Computed values

At the PBEsol ΔSCF on r²SCAN+rVV10 geometries level, a surface Mo atom (bonded to 10 Mo, and to C of the adsorbate; level with the adsorbate-free surface's top heavy atom) beside the adsorbed product of the step Me* → CH2* + H* (earlier: Me is adsorbed alone) on bare Mo(110) surface (adsorbed at a surface density of 0.89 × 10¹⁴ per cm²) (remark: the product may have lower forms) shows a Mo 3d5/2 BE (vs. EF, one-point calibration to experiment) of 227.79 eV and a Mo 3d5/2 chemical shift referenced to the substrate's own Mo 3d5/2 line of -0.11 eV.